Calculated properties

Q: What does HSE12s give for the (010) surface of MgHg2SSe2 (Cmc21) (10.9 Å film)?
A: The electron affinity χ is 4.37 eV.

Task: estimate the r²SCAN+D3(BJ)-ATM result for Cd2MgSTe2(010) (Cm) (8.8-Å-thick slab).
Answer: electron affinity χ 3.58 eV

Q: What does DFT-PBEsol give for La2NiS (Cmcm)?
A: The θ_D^el is 233.6 K.

Q: What does r²SCAN+SOC give for IrMg2Zn2(001) (C2/c) (9.9-Å-thick slab)?
A: The work function Φ is 3.98 eV.

Task: estimate the DFT-HSE06 result for AgAu5Mn2Pd3 (Cm) (remark: doubtful: it includes the strain energy of another functional's geometry).
Answer: enthalpy of mixing ΔH_mix from the C2/m end members Mn2Pd3Au6 and Mn2Pd3Ag6 -13.23 meV atom⁻¹

Task: estimate the DFT-r2SCAN result for an iron-for-ruthenium substitution in RuSn2 (I4/mcm) (25% Fe doping).
Answer: average DOS within approximately ±0.4 eV of the Fermi level 0.511 states/eV per atom, spin polarization P close to the Fermi level -14.33 %, net spin magnetisation per cell 2.732 μB and largest local spin magnetic moment μ_spin 2.733 μB

Q: What does DFT-r2SCAN give for a neutral hafnium vacancy (3-fold site) in Hf4N2Zn (P2_1/m) (28-atom simulation cell, with respect to the elemental phases)?
A: The defect formation enthalpy ΔH_f is 2.82 eV.

Q: What does DFT-r2SCAN give for Al2As4Ba2Sr(010) (C2/m) (8.3-Å-thick slab)?
A: The calculated minimum direct energy gap is 0.271 eV.

Q: What does DFT-HSE06 give for Bi2NiO6Pt (R3)?
A: The calculated largest gap near E_F is 2.526 eV, the calculated E_gap (HOMO-LUMO) is 2.526 eV and the largest local spin magnetic moment μ_spin is 1.732 μB.

Task: estimate the PBEsol+DMFT result for a neutral tin vacancy in AlSnV6 (Pm-3) (simulation box of 32 atoms).
Answer: largest screened d-shell local moment in the paramagnetic phase 0.512 μB and maximum instantaneous local moment of a d shell 1.980 μB

Task: estimate the DFT (LDA) result for Cu2In3Y3(10-10) (P-62m) (12.9-Å-thick slab) (remark: doubtful: it includes the strain energy of another functional's geometry).
Answer: surface energy σ 1.54 J m-2

Task: estimate the r²SCAN+D3(BJ)-ATM result for Cl6GeKV (P312).
Answer: largest local spin magnetic moment μ_spin 2.086 μB

Q: What does DFT-r2SCAN give for Al6NiRh3(11-20) (P3m1) (8.2-Å-thick slab) (remark: doubtful)?
A: The average DOS within approximately ±0.2 eV of the Fermi level is 0.497 states/eV per atom.

Q: What does TM give for N3ScZr2(10-10) (P-3m1) (8.3-Å-thick slab)?
A: The average DOS within approximately ±0.2 eV of the Fermi level is 0.430 states/eV per atom.

Q: What does PBEsol+D3(BJ) give for ordered In0.4Al0.2Ga0.4P0.8As0.2 (Cm) (remark: doubtful: it includes the strain energy of another functional's geometry)?
A: The enthalpy of mixing ΔH_mix from the Imm2 end members In2Al3P4As and In2Ga3P4As is -1.026 meV atom⁻¹.

Task: estimate the PET-OMat-S (machine-learned potential) result for the (10-10) surface of Cs2Sb2Al2O7 (P-3m1) (9.9 Å film).
Answer: surface energy σ 0.92 J m-2